Task: estimate the r2SCAN result for Ga3AlAs3Sb (Cm) (+0.8% uniaxial strain along [001]).
Answer: longest As–neighbour distance in the first coordination sphere 2.508 angstrom and average transverse strain -0.176 %